DFT results

rev-vdW-DF2 run on Al(CH3)3 adsorbed on Al/Ni-terminated NiAl(110) precovered with 1.2 iPr-amd per nm², 1.64 nm² cell, iPr-amd: N,N'-diisopropylacetamidinate finished: shortest bond from adsorbate Al to surface Ni = 2.49 Å, shortest bond from adsorbate Al to surface Al = 2.75 Å, shortest bond from adsorbate C to surface Al = 2.26 Å, longest Al-C bond length within the adsorbate = 2.19 Å